DFT results

## sapphire (Al2O3), defect pair of interstitial hydrogen and an oxygen self-interstitial, lowest-energy structure taken separately for each charge
r2SCAN results
remark: not checked against measurements
lowest principal value of the elastic dipole tensor for q = -1, E_F = E_VBM (positive = expansive): 10.7 eV
middle of the three eigenvalues of the elastic dipole P, charge state q = -1, Fermi level pinned at the VBM, P > 0 for expansion: 17.7 eV
most positive principal value of the elastic dipole tensor for charge state -1, Fermi level pinned at the VBM (positive for an expansive defect): 33.4 eV

## α-quartz GeO2 (P3121), vacancy on the oxygen sublattice, lowest-energy structure taken separately for each charge
DD-r²SCAN results
remark: not checked against measurements
lowest principal elastic dipole moment at charge 0 (positive sign: defect expands the lattice): -6.9 eV
middle principal value of the elastic dipole tensor P_ij at q = 0 (positive = expands the crystal): -1.4 eV
maximum eigenvalue of the elastic dipole tensor P_ij for q = 0 (positive = expansive): 0.6 eV